Crystal, Space group, Case, Functional, Remark, Result
orthorhombic CaPtSb, "Pnma, #62", r2SCAN-optimized geometry with lattice parameters b < a < c, PBEsol, -, "ballistic-limit conductance per cross-sectional area, current crossing the (001) plane 0.315 ×10¹⁵ S/m²; ballistic-limit conductance per cross-sectional area, current crossing the (100) plane 0.331 ×10¹⁵ S/m²; ballistic-limit conductance per cross-sectional area, current crossing the (010) plane 0.508 ×10¹⁵ S/m²; ballistic-limit conductance per cross-sectional area, current crossing the (110) plane 0.459 ×10¹⁵ S/m²; ballistic-limit conductance per cross-sectional area, current crossing the (101) plane 0.322 ×10¹⁵ S/m²; ballistic-limit conductance per cross-sectional area, current crossing the (011) plane 0.469 ×10¹⁵ S/m²"
trigonal HfCu₂P₂, "P3̄m1, #164", relaxed using the r2SCAN functional, r2SCAN, -, "ballistic-limit conductance per cross-sectional area, current crossing the (0001) plane 0.186 ×10¹⁵ S/m²; ballistic-limit conductance per cross-sectional area, current crossing the (101̄0) plane 0.147 ×10¹⁵ S/m²; ballistic-limit conductance per cross-sectional area, current crossing the (112̄0) plane 0.143 ×10¹⁵ S/m²; ballistic-limit conductance per cross-sectional area, current crossing the (101̄1) plane 0.154 ×10¹⁵ S/m²"
Zr2Au, I4/mmm, r2SCAN structure, HSE06, the lattice has imaginary phonons at 295 K in one or more functionals, "ballistic-limit conductance per cross-sectional area, current crossing the (001) plane 0.312 ×10¹⁵ S/m²; ballistic-limit conductance per cross-sectional area, current crossing the (100) plane 0.384 ×10¹⁵ S/m²; ballistic-limit conductance per cross-sectional area, current crossing the (110) plane 0.383 ×10¹⁵ S/m²; ballistic-limit conductance per cross-sectional area, current crossing the (101) plane 0.379 ×10¹⁵ S/m²; ballistic-limit conductance per cross-sectional area, current crossing the (111) plane 0.380 ×10¹⁵ S/m²"
Li2Si, R-3m, r2SCAN structure, PBEsol, -, "ballistic-limit conductance per cross-sectional area, current crossing the (0001) plane 0.199 ×10¹⁵ S/m²; ballistic-limit conductance per cross-sectional area, current crossing the (101̄0) plane 0.389 ×10¹⁵ S/m²; ballistic-limit conductance per cross-sectional area, current crossing the (112̄0) plane 0.383 ×10¹⁵ S/m²; ballistic-limit conductance per cross-sectional area, current crossing the (101̄1) plane 0.383 ×10¹⁵ S/m²"
L12 Ni₃Sn, -, relaxed using the r2SCAN functional, r2SCAN, -, "ballistic-limit conductance per cross-sectional area, current crossing the (001) plane 0.227 ×10¹⁵ S/m²; ballistic-limit conductance per cross-sectional area, current crossing the (110) plane 0.251 ×10¹⁵ S/m²; ballistic-limit conductance per cross-sectional area, current crossing the (111) plane 0.251 ×10¹⁵ S/m²"
Pd3Be, Cmcm, "r2SCAN structure, axes a < c < b", LAK, -, "ballistic-limit conductance per cross-sectional area, current crossing the (111) plane 0.678 ×10¹⁵ S/m²"
ZrSi2-type LuGe₂, -, "at the r2SCAN equilibrium geometry, lattice constants ordered c < a < b", LAK, -, "ballistic-limit conductance per cross-sectional area, current crossing the (001) plane 0.709 ×10¹⁵ S/m²; ballistic-limit conductance per cross-sectional area, current crossing the (100) plane 0.613 ×10¹⁵ S/m²; ballistic-limit conductance per cross-sectional area, current crossing the (010) plane 0.390 ×10¹⁵ S/m²; ballistic-limit conductance per cross-sectional area, current crossing the (110) plane 0.606 ×10¹⁵ S/m²; ballistic-limit conductance per cross-sectional area, current crossing the (101) plane 0.637 ×10¹⁵ S/m²; ballistic-limit conductance per cross-sectional area, current crossing the (011) plane 0.698 ×10¹⁵ S/m²"
orthorhombic Cu₇Cd₄As, "Pnnm, #58", "at the r2SCAN equilibrium geometry, lattice constants ordered c < a < b", PBEsol, -, "ballistic-limit conductance per cross-sectional area, current crossing the (001) plane 0.448 ×10¹⁵ S/m²; ballistic-limit conductance per cross-sectional area, current crossing the (100) plane 0.436 ×10¹⁵ S/m²; ballistic-limit conductance per cross-sectional area, current crossing the (010) plane 0.471 ×10¹⁵ S/m²; ballistic-limit conductance per cross-sectional area, current crossing the (110) plane 0.451 ×10¹⁵ S/m²; ballistic-limit conductance per cross-sectional area, current crossing the (101) plane 0.436 ×10¹⁵ S/m²; ballistic-limit conductance per cross-sectional area, current crossing the (011) plane 0.462 ×10¹⁵ S/m²"
antiperovskite Ni₃CdN, -, relaxed using the r2SCAN functional, PBEsol, -, "ballistic-limit conductance per cross-sectional area, current crossing the (001) plane 0.553 ×10¹⁵ S/m²; ballistic-limit conductance per cross-sectional area, current crossing the (110) plane 0.541 ×10¹⁵ S/m²; ballistic-limit conductance per cross-sectional area, current crossing the (111) plane 0.534 ×10¹⁵ S/m²"
orthorhombic LaNi₂AsN, "Cmcm, #63", r2SCAN-optimized geometry with lattice parameters a < c < b, PBEsol, -, "ballistic-limit conductance per cross-sectional area, current crossing the (111) plane 0.533 ×10¹⁵ S/m²"
orthorhombic YPd₂Ga, "Pnma, #62", "DFT structure at the r2SCAN level, a axis longest and c shortest", r2SCAN, -, "ballistic-limit conductance per cross-sectional area, current crossing the (001) plane 0.370 ×10¹⁵ S/m²; ballistic-limit conductance per cross-sectional area, current crossing the (100) plane 0.373 ×10¹⁵ S/m²; ballistic-limit conductance per cross-sectional area, current crossing the (010) plane 0.568 ×10¹⁵ S/m²; ballistic-limit conductance per cross-sectional area, current crossing the (110) plane 0.499 ×10¹⁵ S/m²; ballistic-limit conductance per cross-sectional area, current crossing the (101) plane 0.376 ×10¹⁵ S/m²; ballistic-limit conductance per cross-sectional area, current crossing the (011) plane 0.466 ×10¹⁵ S/m²"
cubic Li₃Tl, "Fm3̄m, #225", relaxed using the r2SCAN functional, HSE06, -, "ballistic-limit conductance per cross-sectional area, current crossing the (001) plane 0.726 ×10¹⁵ S/m²; ballistic-limit conductance per cross-sectional area, current crossing the (110) plane 0.720 ×10¹⁵ S/m²; ballistic-limit conductance per cross-sectional area, current crossing the (111) plane 0.737 ×10¹⁵ S/m²"